Simulation summary

Compound	Symmetry	System	Method	Remark	Result
cinnabar-type HgO	-	-	PBE+D3(BJ)	doubtful	average nearest-neighbor distance ⟨d_NN⟩ 2.044 Å
PtS2	P-3m1	+2% biaxial strain in the (0001) plane, other dimensions held	PBE+D3(BJ)	-	average nearest-neighbor distance ⟨d_NN⟩ 2.416 Å; smallest first-neighbour distance of sulfur 2.416 Å; distance from S to its farthest first-shell neighbor 2.416 Å
SrMgCuAs2	P3m1	on the lattice of SrMgCuSb2	PBEsol	-	average nearest-neighbor distance ⟨d_NN⟩ 2.802 Å; ⟨d⟩ from the As site to its 4 NNs 2.690 Å
CaSbO3	Pm-3m	on the lattice of SrSbO3	PBE	-	average nearest-neighbor distance ⟨d_NN⟩ 2.288 Å; ⟨d⟩ from the Ca site to its 12 NNs 2.988 Å
In2ScY3N6	Pmmm	+3% biaxial strain in the (001) plane, other dimensions held	r2SCAN	-	average nearest-neighbor distance ⟨d_NN⟩ 2.411 Å; smallest first-neighbour distance of nitrogen 2.354 Å; distance from N to its farthest first-shell neighbor 2.474 Å
GeBi4Te7	P-3m1	-1.5% uniaxial strain along [0001], other dimensions held	rev-vdW-DF2	-	average nearest-neighbor distance ⟨d_NN⟩ 3.071 Å; smallest first-neighbour distance of germanium 3.010 Å; distance from Ge to its farthest first-shell neighbor 3.010 Å
ordered TiS0.5Se1.5	-	isolated sheet, +1.5% uniaxial strain in its plane, at right angles to a shortest lattice vector, other dimensions held	LDA	-	average nearest-neighbor distance ⟨d_NN⟩ 2.446 Å; geometric thickness (center to center of the outermost atoms) 3.109 Å; smallest first-neighbour distance of selenium 2.508 Å; distance from Se to its farthest first-shell neighbor 2.535 Å
HfSSe	-	isolated sheet	r2SCAN	-	average nearest-neighbor distance ⟨d_NN⟩ 2.578 Å; geometric thickness (center to center of the outermost atoms) 3.163 Å; cell parameter a 3.703 Å; lattice parameter b 6.405 Å; ⟨d⟩ from the Hf site to its 6 NNs 2.605 Å